Calculated properties

| Formula | Space group | Case | Functional | Remark | Result |
|---|---|---|---|---|---|
| ZnInGaO4 | R3m | Be on Ga's site, ordered model, charge -1, no free-carrier scattering, 1e20 defects/cm³, 300 K, relaxation-time approximation | r2SCAN + T-matrix and Boltzmann transport | this method missed its lab check on dopants that give free carriers; the defect's scattering is probably a little low; the real, disordered material conducts heat much less well | phonon mean free path (below which 50% of the heat is carried) 220 nm |
| InGaZnO4:Ti (R3m) at a doping concentration of 4.9×10²⁰ cm⁻³ (4% of Zn replaced) | - | layered Ga/Zn ordering, periodically repeated neutral impurities, r2SCAN lattice of the pure host crystal, spin-orbit coupling not included | r²SCAN | not checked against measurements | Fermi level above the conduction band edge (undoped host with as many electrons in rigid bands) 1.135 eV; density of states at the Fermi level (undoped host with as many electrons in rigid bands) 1.7e+21 per eV per cm³ |
| amorphous phase of In-Ga-Zn-O with 5:1:6 cation stoichiometry | - | hydroxyl's O at interstitial H (charge +1) | LAK ΔSCF on r2SCAN geometries | a learned potential made the glass; some sites aren't minima in HSE06; some sites include a lasting rearrangement of the glass | scatter (1σ) of the core-level O 1s binding-energy shift (over 30 sites) 0.40 eV |
| the reaction Ir(EtCp)(chd)* → Ir(cyclo[CH2CHCHCHCHCH])(EtCp)* + H* on Ir(211) precovered with 1.6 (EtCp) per nm² | - | 1.82 nm² cell, chd: 1,3-cyclohexadiene | rev-vdW-DF2 | this method missed its lab check on clean surfaces' barriers; it binds differently on the clean surface; the clean surface's value is doubtful | energy of the transition state less that on the clean surface, both relative to the gas 2.12 eV |
| N2H4 adsorbed on GaN(0001), with OH on three in four of the top Ga atoms and H2O on the rest | - | coverage 0.95 per nm², intact | r2SCAN+rVV10 | the slab has an unscreened polarization field; the surface is metastable, as it has a lower form; at best metastable, as a reacted form is lower in r2SCAN+rVV10 | net Bader charge on the adsorbate 0.11 e; vacuum level shift on adsorption -0.98 eV |
| α-cristobalite SiO2(101) slab terminated by 4.9 single Si–OH groups per nm² of surface | - | etch step (*NH)Si(CH3)3 + HCl(g) → *NH2 + SiCl(CH3)3(g) (HCl breaking the last Si-N back bond), simulation cell of 1.63 nm² | RPBE//r2SCAN+rVV10 | r2SCAN+rVV10 missed its lab check on barriers; a higher saddle may lie on the way; the saddle covers only a later part of the step | activation barrier (from the adsorbed state) 0.99 eV; transition-state energy (relative to the separated reactants) 0.68 eV |
| interstitial F in the Mo(111) subsurface | - | 5 F adatoms per cell (9.7 nm⁻²), the most weakly bound one moved to its preferred site between 2.15 and 4.3 Å deep while the rest remain adsorbed | RPBE on rescaled rev-vdW-DF2 geometries | the same calculation in rev-vdW-DF2 missed its lab check on pure metals; metastable, as a structure with another adatom moved lies lower | energy relative to F on the surface 5.03 eV |
| alpha-Al2O3 | R-3c, #167 | lanthanum-carbon pair (La_Al–C_O), charge -1, spin 1/2, about C1 symmetry, nucleus: Al with 5 O at 1.84 to 2.07 Å and 1 C at 1.91 Å, 1.91 Å from the atom with the most spin | PBEsol on HSE06 geometries | - | quadrupole coupling eQVzz/h of ²⁷Al -13.5 MHz; net spin on the atom (in its Voronoi cell) 0.011 electrons |
| the reaction TiI4(g) + 4 SiH2Cl2(g) → TiSi2(s) + SiCl2(g) + SiI2(g) + 6 HCl(g) + 2 HI(g) | - | - | ωB97M(2) with measured sublimation enthalpies and rev-vdW-DF2's formation energy of the solid | the same calculation in ωB97M-V missed its lab check | reaction enthalpy at 298 K 8.48 eV |
| reaction Ru(cymene)(chd)* → Ru(cymene)* + chd* on Ru(0001) precovered with 5.0 O per nm² | - | 1.59 nm² cell, chd: 1,3-cyclohexadiene, cymene: p-cymene | harmonic transition-state theory on r2SCAN+rVV10//rev-vdW-DF2 | the same calculation in rev-vdW-DF2 missed its lab check on clean surfaces' barriers; the barrier may be too high, as the path starts above the reactants' lowest state; the path may rise further; any barrier to entering the layer is left out; only an estimate, as no saddle converged; may be too fast, as any rise to the separated fragments isn't counted | log10 of the reaction probability per collision from the gas (300 °C, if the layer doesn't block it) -1.2 |
| beta-Si3N4 | - | bismuth-for-silicon substitution (Bi_Si), q = -1, Bi relaxed off-site to a vacancy–interstitial-like geometry, no electron–phonon scattering, defect density 1e20 cm⁻³ | r2SCAN + T-matrix and Boltzmann transport | this method missed its lab check on dopants that give free carriers; the defect's scattering is probably a little low; this method makes the pure crystal's conductivity far too high | mean phonon-defect scattering rate from the force-constant change alone (2 THz) 1.4 ns⁻¹; mean phonon-defect scattering rate from the force-constant change alone (3 THz) 21 ns⁻¹; mean phonon-defect scattering rate from the force-constant change alone (4 THz) 24 ns⁻¹; mean phonon-defect scattering rate from the force-constant change alone (6 THz) 190 ns⁻¹; mean phonon-defect scattering rate from the force-constant change alone (8 THz) 190 ns⁻¹; mean phonon-defect scattering rate from the force-constant change alone (12 THz) 170 ns⁻¹ |
| GaN (wurtzite), Mg content 4.17% and Ta content 2.08% of cation sites | - | 0 GPa, one Ga45Mg2TaN48 quasirandom supercell, spatially uniform +P to −P switching through P6_3/mmc | GGA-PBEsol | the same calculation in r2SCAN+rVV10 missed its lab check; real films switch at far lower fields | intrinsic coercive field from the path's steepest slope (forward) 35.9 MV/cm; intrinsic coercive field from the path's steepest slope (backward) 36.0 MV/cm |
| bixbyite In2O3 | Ia-3, #206 | ruthenium-for-indium substitution (Ru_In), 6-coordinate In site, mean In–O bond length 2.18 Å, spin-only moments 2 μB (charge +1) and 1 μB (charge 0) | HISS | such values missed their lab check | relaxation energy (charge +1, from the geometry of charge 0) 0.85 eV; Huang Rhys factor (charge +1, from the geometry of charge 0) 15; effective phonon energy (charge +1, along the +1/0 configuration coordinate) 51 meV; relaxation energy (charge 0, from the geometry of charge +1) 0.86 eV; Huang Rhys factor (charge 0, from the geometry of charge +1) 16; effective phonon energy (charge 0, along the +1/0 configuration coordinate) 48 meV |
| amorphous indium tungsten zinc oxide (In:W:Zn = 3:1:2 in atomic ratio) with interstitial hydrogen | - | 155-atom cell, configuration 6 | HISS + transition-state theory with r2SCAN prefactors | a learned potential made the glass; the activation energy is too high, to judge by measurements on In-Ga-Zn oxides | log10 of the defect's diffusivity in cm²/s (charge +1, at 100 °C) -17.9; log10 of the defect's diffusivity in cm²/s (charge +1, at 200 °C) -14.3; log10 of the defect's diffusivity in cm²/s (charge +1, at 300 °C) -12.0; log10 of the defect's diffusivity in cm²/s (charge +1, at 400 °C) -10.3 |
| V/N co-substituted polar orthorhombic ZrO2, V at 3.12% of the cation sublattice and N at 1.56% of the anion sublattice | - | stress-free, single Zr31VO63N special quasirandom structure, collective polarization reversal through the nonpolar tetragonal intermediate | r2SCAN+rVV10 | - | mean travel of the anions relative to the cations 0.548 Å; effective charge of an anion over its travel -1.96 e |
| amorphous GaZnO_x (Ga/Zn = 5/1) | - | O atom (of a hydroxyl; neighbours Ga at 1.89 Å (which has 4 O), Ga at 1.89 Å (4 O); H at 0.973 Å; 0.97 Å from the defect) at interstitial H (charge +1; as a hydroxyl; nearest metals Ga at 2.4 Å, Ga at 2.4 Å, Ga at 2.8 Å, Ga at 3.0 Å and Ga at 3.1 Å), 1 eV smearing, energy calibration from the experimental ZnO peak position | r2SCAN with half a core hole | such values missed their lab check; a learned potential made the glass | onset of the O K-edge absorption (where the cross-section reaches 0.25 Mb) 535.28 eV; centroid of the O K-edge absorption (over 528 to 548 eV) 540.51 eV; peak energy of the O K-edge absorption (the only peak) 539.3 eV |
| gas-phase ligand-exchange reaction WOF4 + BCl3 → WOClF3 + BCl2F | - | - | ωB97M-V//ωB97X-D3(BJ) | not checked against measurements | reaction enthalpy at 298 K -33.8 kJ/mol; Gibbs energy of reaction at 100 °C and 1 bar -41.3 kJ/mol; Gibbs energy of reaction at 200 °C and 1 bar -43.2 kJ/mol; Gibbs energy of reaction at 300 °C and 1 bar -45.1 kJ/mol; Gibbs energy of reaction at 400 °C and 1 bar -46.9 kJ/mol |
| clean monoclinic HfO2(001) surface | - | O atom (in HO2; bonded to H and O, and to Hf of the surface; donating an H bond to O) of reacted H2O2 (split into HO2 (on Hf) and H (on O)), adsorption density 0.95 nm⁻² | HSE06 ΔSCF on r2SCAN+rVV10 geometries | its lab check passed, but had no case like this; the surface is metastable, as it has a lower form; other products may be lower; less sure, as electrons probably drifted into a level that the hole pulls down | core-level O 1s binding energy (from the vacuum level of the adsorbate-free surface, calibrated to one measured line) 539.22 eV; core-level O 1s binding-energy shift (relative to the substrate's own line) 3.18 eV |
| ScAl | Pm-3m, #221 | vacancy-mediated migration of silver, Sc-site substitutional–vacancy pair, vacancy also on the Sc site | r²SCAN | not checked against measurements | solute-vacancy binding energy (positive if they attract) 0.10 eV |
| HfZrO4 | Pc | vacancy of Hf, net spin 1 μB at charge -1 and 0 μB at charge -2 | DD-r2SCAN | such values missed their lab check | emission width at 0 K (electron capture at charge -1) 0.63 eV |
| gas-phase ligand-exchange reaction NbH3Cl2 + BH3 → NbH4Cl + BH2Cl | - | - | ωB97M-V//ωB97X-D3(BJ) | not checked against measurements | reaction enthalpy at 298 K 108.4 kJ/mol; Gibbs energy of reaction at 100 °C and 1 bar 99.8 kJ/mol; Gibbs energy of reaction at 200 °C and 1 bar 97.4 kJ/mol; Gibbs energy of reaction at 300 °C and 1 bar 94.9 kJ/mol; Gibbs energy of reaction at 400 °C and 1 bar 92.4 kJ/mol |
| tetragonal SrTiO3 | I4/mcm, #140 | scandium-for-titanium substitution (Sc_Ti), charge -1, atom: Sr with 12 O at 2.59 to 2.95 Å, 3.4 Å from the defect | HSE06 ΔSCF on r2SCAN geometries | such values missed their lab check, which had only other elements | core-level Sr 3d binding-energy shift (relative to the perfect crystal) 0.04 eV |
| Pca2₁ ZrO2 with Zn on 3.12% and Mo on 3.12% of the cation sites | - | fully relaxed, single Zr30ZnMoO64 SQS | r2SCAN+rVV10 | - | mean polar displacement of the anions from their fluorite sites 0.280 Å |
| amorphous In-Ga-Zn oxide (In:Ga:Zn = 5:1:3) | - | Zn atom (bonded to 5 O; 3.77 Å from the defect) at an O vacancy with one H 3.7 Å away (charge +1; as H on metal; the missing O was bonded to 3 In and 1 Zn; the metals nearest to the vacant site are Zn at 1.6 Å, In at 2.1 Å, In at 2.6 Å, Zn at 3.0 Å and In at 3.0 Å) | HSE06 on r2SCAN geometries | such values missed their lab check; a learned potential made the glass | quadrupole coupling C_Q of ⁶⁷Zn 17.1 MHz |